Simulation summary

DFT-PBE run on Li3Bi2PS6 (P-3m1, #164) (remark: doubtful) finished: directionally averaged hole effective mass (harmonic mean) = 5.149 m₀
MACE-MPA-0 (machine-learned potential) run on ScZnInO4 (R3m, #160) finished: bulk elastic modulus = 135 GPa
DFT-PBEsol run on NaLi2F3 (P-3m1, #164) finished: mass density = 2.737 g/cm3, average nearest-neighbour interatomic distance = 2.090 Å
DFT-r2SCAN run on VPbS2 (P63/mmc) finished: cell length a = 3.277 Å, c-axis length = 17.36 Å, mass density = 6.628 g/cm3, average nearest-neighbour interatomic distance = 2.504 Å, shortest Pb–neighbor distance in the first coordination shell = 2.922 Å, maximum first-shell Pb–neighbour separation r_max = 3.277 Å